First-principles data

Task: estimate the r²SCAN result for Ge diffusion along the Σ7 (21-30)[0001] symmetric tilt grain boundary in hcp Ru (remark: this method missed its lab check).
Answer: migration barrier of the pair of substitutional Ge and a vacancy on Ru sites (along [0001]) 2.25 eV, migration barrier of the pair of substitutional Ge and a vacancy on Ru sites (along [4-510]) 2.69 eV and migration barrier of the Ge interstitial or interstitialcy (along [0001]) 0.98 eV